DFT results

compound  symmetry  case  theory  result
Pt5S4Se3Te3  P3m1  neutral antisite Te on the S sublattice (Te(S)) (site 3 of 4), 45-atom supercell  r²SCAN  mean density of states in a window of roughly ±0.4 eV centred on EF 0.254 states/eV per atom
tiemannite (HgSe)  -  P substitutional on Hg (P(Hg)), site fraction 1/16  GGA-PBEsol  energy of substitution 2.18 eV